Simulation summary

Within r²SCAN+D3(BJ), HfNbPtS6 [No. 156] (+2% axial strain in the [11-20] direction) is found to have an atomic volume of 20.3 Å³ per atom.

Within DD-RSH-CAM, NaSrPbNbO6 [No. 216] is found to have a theoretical minimum vertical band gap of 4.492 eV.